Within optB88-vdW//r²SCAN+rVV10, the reaction O-H* + MoCl5 → O-MoCl4* + HCl at a full inhibitor layer of benzoic acid (bound by PhCOOH + OH* → C7H5O2* + H2O; 4.5 per nm²), less one molecule per cell, on non-crystalline Al₂O₃ with 7.2 surface OH groups per square nanometer (lateral cell area: 1.11 nm²) (remark: not checked against measurements; one patch of a glass that a learned potential made; other bonds change too; the slab has a lower form) is found to have a reaction energy from the separated reactants to the adsorbed products of -1.19 eV and a reaction energy including product desorption, relative to the separated reactants of -1.11 eV.

Within r²SCAN+rVV10, the reaction MoCl5 → MoCl4* + Cl* at a full inhibitor layer of phenylphosphonic acid (bound by PhPO3H2 → PC6H6O3* + ½ H2; 4.5 per nm²), less one molecule per cell, on bare TiN(100) (1.78 nm² cell) (remark: not checked against measurements; a product has no bond to the surface, and might desorb) is found to have a reaction energy from the separated reactants to the adsorbed products of -2.48 eV.

The reaction MoO2Cl2 → MoO2Cl* + Cl* at a full inhibitor layer of aniline (bound by aniline → C6H6N* + ½ H2; 3.7 per nm²), less one molecule per cell, on bare Cu(110) slab (lateral cell area: 1.08 nm²) was studied in rev-vdW-DF2//r²SCAN+rVV10 (remark: not checked against measurements), where its reaction energy from the separated reactants to the adsorbed products equals -2.35 eV.

Within r²SCAN+rVV10, the reaction SiH3(NSi2H6) → SiH3* + NSi2H6* at a full inhibitor layer of butanethiol (bound by BuSH → C4H9S* + ½ H2; 6.1 per nm²), less one molecule per cell, on bare W(110) slab (lateral cell area: 1.48 nm²) (remark: not checked against measurements; other bonds change too; the inhibitors move aside, over an unknown barrier; the reference layer relaxed to a lower form) is found to have a reaction energy from the separated reactants to the adsorbed products of -2.47 eV.

The reaction RuCp2 → Ru(C5H5)* + C5H5* (opening one of the surface's Si-O bonds; RuCp2 = bis(cyclopentadienyl)ruthenium) on a-SiO₂ surface terminated by 4.1 Si-CH₃ nm⁻² (lateral cell area: 1.45 nm²) was studied in r²SCAN+rVV10 (remark: not checked against measurements; may include the release of crowding strain; one patch of a glass that a learned potential made; the slab may have a lower form), where its reaction energy from the separated reactants to the adsorbed products equals 3.82 eV.

The reaction Si(NCO)4 → Si(NCO)3* + NCO* at a full inhibitor layer of aniline (bound by aniline → C6H6N* + ½ H2; 2.6 per nm²) on bare Mo(110) slab (lateral cell area: 1.54 nm²) was studied in optB88-vdW//r²SCAN+rVV10 (remark: not checked against measurements), where its reaction energy from the separated reactants to the adsorbed products equals 0.47 eV.

The reaction O-H* + Ru(EtCp)2 → O-Ru(EtCp)* + EtCpH (Ru(EtCp)2 = bis(ethylcyclopentadienyl)ruthenium) at a full inhibitor layer of 3-hexyne (bound by hexyne + H* → C6H11*; 2.7 per nm²), less one molecule per cell, on amorphous MoO₃ with 4.1 × 10¹⁴ OH/cm² (model of Mo native oxide) (lateral cell area: 1.46 nm²) was studied in rev-vdW-DF2//r²SCAN+rVV10 (remark: not checked against measurements; one patch of a glass that a learned potential made), where its reaction energy from the separated reactants to the adsorbed products equals 0.03 eV.

The reaction Ru(tmm)(CO)3 → Ru(tmm)(CO)3* (between the inhibitors; Ru(tmm)(CO)3 = tricarbonyl(trimethylenemethane)ruthenium) at a full inhibitor layer of acetone (bound by acetone → C3H5O* + ½ H2; 4.4 per nm²), less one molecule per cell, on bare Ru(0001) slab (lateral cell area: 1.57 nm²) was studied in r²SCAN+rVV10 (remark: not checked against measurements; the inhibitors move aside, over an unknown barrier), where its reaction energy from the separated reactants to the adsorbed products equals -2.79 eV.